Simulation summary

According to r²SCAN ΔSCF on r²SCAN+rVV10 geometries, a C atom (in C4H12NSi; bonded to N and 3 C) of the adsorbed product of the step O-H* + SiH2(NHtBu)2 → O-SiH2(NHtBu)* + tBuNH2 on OH-terminated amorphous SiO2 (4.1 OH nm⁻²) (θ = 0.69 nm⁻²) (remark: not checked against measurements; one small patch, and a learned potential made the glass; the surface is metastable, as it has a lower form; the product may have lower forms) has a core-level C 1s binding-energy shift (relative to C bonded to N and 3 C in gaseous SiH2(NHtBu)2) of 0.18 eV.